Simulation summary

formula, symmetry, system, method, computed lowest direct bandgap [eV]
W4S3Se5, P3m1, +2.25% uniaxial strain along [0001], HSE06@PBE, 1.429
rhombohedral ordered ZnS0.5Se0.5, R3m, +1.6% uniaxial strain along [0001], DFT-PBE, 1.453
LT-TiPtGe, -, +0.8% biaxial strain in the (001) plane, GW (G0W0 from PBEsol), 2.153
rhombohedral ScGaAl2S6, R3, -, hybrid DFT (HSE06), 2.652
monoclinic Ge2SiN4, Cc, -, B3LYP, 4.466
ScYO3, P3m1, -, GW (G0W0 from PBEsol), 5.903
GaAl3P4, Cm, -, DFT-PBEsol, 1.777
tetragonal MgSnO2, P4mm, -, DFT (LDA), 1.907